Task: estimate the PBEsol result for neutral V_P (site 2 of 3) in La2Rh3ZnP4 (P-4m2) (30-atom cell, from the pure elements).
Answer: energy of formation 1.96 eV

Task: estimate the r²SCAN+rVV10 result for TiGeO4(001) (P21/c) (9.8 Å film).
Answer: IP 7.13 eV